First-principles data

Within DFT-r2SCAN, FrHClBr [No. 6] is found to have a unit cell dimension a of 5.650 Å, a lattice constant b of 4.881 Å and a c-axis length of 5.804 Å.

Zn at the Ga position in Ti2MoGa2 [No. 127] (1 in every 12 substituted) was studied in DFT-r2SCAN, where its unit cell dimension a equals 6.774 Å, its c-axis length equals 3.410 Å, its mean dopant-site bond length (CN = 9) equals 2.625 Å and its relative change in volume per atom equals -0.040 %.

Within DFT-PBEsol, Al substituting for Fe in Yb2FeS4 [I41/amd] (1 in 4) is found to have a unit cell dimension a of 7.558 Å, a c-axis length of 10.69 Å, a mean dopant-site bond length (CN = 4) of 2.285 Å and a relative change in volume per atom of 0.449 %.

Within DFT-r2SCAN, Ca2Rh3Zn [No. 166] is found to have a unit cell dimension a of 5.430 Å and a c-axis length of 12.42 Å.